First-principles data

With r²SCAN, we obtain for Hf1 La3 P4 in No. 65 an absorptive part ε$_2$ of the interband dielectric function averaged from 800 to 2500 nm of 2.1.
Calculations on Ca2Pt8P in Amm2 with r²SCAN yield an absorptive part ε$_2$ of the interband dielectric function averaged from 800 to 2500 nm of 47.
Calculations on W3MoCr4 in P4/mmm with r²SCAN yield an absorptive part ε$_2$ of the interband dielectric function averaged from 800 to 2500 nm of 49.
Calculations on Ga3 La2 Rh4 Y1 in No. 115 with r²SCAN yield an absorptive part ε$_2$ of the interband dielectric function averaged from 800 to 2500 nm of 29.